DFT results

GGA-PBE gives the Sn_{Sb} defect in a sheet of Bi1 Sb1 Se1 Te2 (site fraction 1/4) (remark: doubtful: the moment doesn't fit the electron count, so bands are partly filled on this k-mesh) a M_tot per cell of 0.707 μB and a highest spin magnetic moment among all atomic sites of 0.111 μB.
WC gives a (100) thin film of Si1 Ti1 (roughly 7 Å in thickness, outermost Ti sites occupied by Hf) a density of states N(E) averaged over approximately EF ± 0.2 eV of 0.513 states/eV per atom.
LDA gives tetragonal As1 B2 Sb1 (space group P-4m2, #115) (remark: doubtful) an average ε∞ of 10.93 and a n_avg (long-wavelength limit, mean over directions) of 3.307.
GGA-PBEsol gives the c-BN (110) surface (6.4 Å thick) a valence band maximum below the vacuum level of 6.57 eV.
revPBE gives the orthorhombic Mo2 Si8 Ta1 W1 (010) surface (space group Cmm2, #35) (3.9 Å thick) a density of states N(E) averaged over approximately EF ± 0.2 eV of 1.073 states/eV per atom.
r²SCAN gives the orthorhombic Mo2 W1 (010) surface (space group Fmmm, #69) (4.4 Å thick) a surface energy γ of 3.03 J m⁻².
PBE+D3(BJ) gives Al substituting for Mo in WMoO2S2 (space group P-6m2) (under -1% of biaxial strain in the (0001) plane (on the ordered crystal's own axes), 1 in 4) a length of lattice vector a of 2.939 angstrom, a lattice parameter c of 11.14 angstrom, a mean dopant–neighbour distance over the 6 closest atoms of 2.037 angstrom and a volumetric strain based on volume per atom of -1.412 %.
r²SCAN gives YScN2 (space group P4/mmm) (remark: doubtful) a me* of 0.23 m₀.
r²SCAN predicts that cubic Ag4 Br1 Cl3 (space group Pm-3m, #221) has a mean atomic volume of 22.1 Å³ per atom.
GGA-PBE predicts that the neutral O_{i} defect in hexagonal Mo1 N1 (space group P63/mmc, #194) (supercell size: 32 atoms, chemical potential limit: N-rich) has a defect formation energy of 2.72 eV.
PET-MAD-S 1.6 (machine-learned potential) gives the orthorhombic Al4 Cu1 W1 (110) surface (space group Cmme, #67) (4.5 Å thick) a surface energy γ of 1.45 J m⁻².
r2SCAN+rVV10 predicts that a 2D sheet of hexagonal Ga1 In1 Se2 (space group P63mc, #186) (3-layer slab) (remark: doubtful) has a valence band maximum below the vacuum level of 5.34 eV.
WC gives the Hf_{Ta} defect in hexagonal P1 Ta1 (space group P-6m2, #187) (-1.2% (0001) epitaxial strain, dopant fraction 1/18) a density of states N(E) averaged over approximately EF ± 0.4 eV of 0.226 states/eV per atom.
GGA-PBEsol gives the O_{N} defect (next to 4 Ta and 2 W) in orthorhombic N2 Ta1 W1 (space group Pmm2, #25) (25% O doping) a density of states N(E) averaged over approximately EF ± 0.4 eV of 0.516 states/eV per atom.
r2SCAN+D3(BJ) gives monoclinic S6 Sn2 Zr1 (space group C2/m, #12) a length of lattice vector a of 13.37 angstrom, a unit-cell parameter b of 3.657 angstrom, a lattice parameter c of 8.792 angstrom, a ρ of 4.167 g/cm3, an average nearest-neighbor distance of 2.559 angstrom and a cell angle beta (conventional cell) of 105.0 °.
GGA-PBEsol predicts that the tetragonal Al1 O4 P1 (100) surface (space group I-4, #82) (7.6 Å thick) has a valence band maximum below the vacuum level of 8.46 eV.
PBE+D3(BJ) gives the neutral Li_{i} defect in trigonal Se (space group P3121, #152) (in-plane strain: -1% biaxial, plane: (0001), cell size: 27 atoms, μi = μi(pure element)) (remark: doubtful) a defect formation energy of -0.91 eV.
r²SCAN gives monoclinic C6 Ge3 Si2 Sn1 (space group Cm, #8) a ρ of 5.344 g/cm3, an average nearest-neighbor distance of 1.931 angstrom, a length of lattice vector a of 16.84 angstrom, a unit-cell parameter b of 3.237 angstrom, a lattice parameter c of 5.616 angstrom and a cell angle beta (conventional cell) of 109.4 °.
GGA-PBE gives the trigonal Cd1 S1 Se1 Zn1 (11-20) surface (space group P3m1, #156) (6.1 Å thick) an electron affinity (EA) of 3.80 eV.
LDA predicts that the K_{Ba} defect in EuGe2-type BaSi2 (site fraction 1/9) (remark: doubtful: it includes the strain energy of another functional's geometry) has a substitutional energy of 1.44 eV.
r2SCAN+D3(BJ) predicts that a sheet of α-SnO (space group P4/nmm) (3 layers) has an electron affinity (EA) of 3.82 eV. When SnO (P4/nmm) is measured, the electron affinity is 3.8 eV (printed film about 4 nm thick, UPS).
r²SCAN predicts that Pb8C6SnGe (space group F-43m) (remark: doubtful: it includes the strain energy of another functional's geometry) has a ΔH_mix relative to Pb4C3Ge (P-43m) and Pb4C3Sn (P-43m) of 4.779 meV atom⁻¹.
r²SCAN predicts that Hf substituting for Zr in ZrN (space group Immm) (under +3% of biaxial strain in the (110) plane, 25% Hf) has a density of states N(E) averaged over approximately EF ± 0.4 eV of 0.316 states/eV per atom.
PET-OMat-S+D3(BJ) (machine-learned potential) gives a sheet of 1T-HfSe2 (space group P-3m1) (2 layers) a cleaving energy of 0.44 J m⁻².